Simulation summary

According to DFT-LDA, HfTi3Si4 in P21/m (P21/m order with 40% unlike pairs) has a formation energy per atom of -0.85 eV/atom.
According to DFT (PBE), a two-dimensional crystal of ZrSnS4 (using the TiSnS4 cell parameters) has an average nearest-neighbour interatomic distance of 2.544 Å, a vertical distance between the top and bottom atoms of 3.037 Å and an average distance from the Zr site to its 6 nearest neighbors of 2.564 Å.
At the DFT (PBE) level, tantalum(V) oxide (Ta2O5) in Cmmm, #65 (-0.8% [100] uniaxial strain) (remark: doubtful) shows a me* of 0.42 m0.
According to DFT (PBEsol), In4PAs2Sb in Cm has a compression modulus of 54 GPa.
According to SevenNet-0 (machine-learned potential), Li6CaCl8 in Fm-3m has a compression modulus of 30 GPa.
At the HSE03 level, MgLa4P4O in P-43m, #215 (using the MgY4P4O cell parameters) shows a calculated Eg of 0.18 eV.
At the r2SCAN+rVV10 level, ordered Si0.5Ge2.5P4 in Pm, #6 shows a calculated Eg of 0.00 eV.
At the PET-OMat-S (machine-learned potential) level, MgLaNi2S6 in Fm-3m, #225 shows a formation energy per atom of -0.56 eV/atom.
According to PET-OMat-S (machine-learned potential), ordered Ge0.7Si0.3 in R3m, #160 (remark: without LO-TO splitting) has a highest-frequency Γ mode without LO–TO splitting of 454 cm^-1.
According to r2SCAN meta-GGA, Bi4PO4Br in C2/m, #12 (remark: doubtful: it includes the strain energy of another functional's geometry) has a formation energy per atom of -1.00 eV/atom.
According to PET-OMAD-S (machine-learned potential), wurtzite cadmium selenide in P6_3mc, #186 (biaxially strained by +1.6% in the (11-20) plane, cell otherwise fixed) has a lowest optical phonon frequency at Γ (imaginary shown as negative) of 35.75 cm^-1.
According to DFT (PBEsol), Mn4N in Pm-3m (remark: doubtful) has a mean density of states in a window of roughly ±0.2 eV centred on EF of 0.951 states/eV per atom, a spin polarisation near the Fermi level of 59.39 % and a maximum site-projected spin moment of 2.967 μ_B. In experiments on Mn4N (Pm-3m), the ordered moment is 3.8 μB (for Mn, 1a site).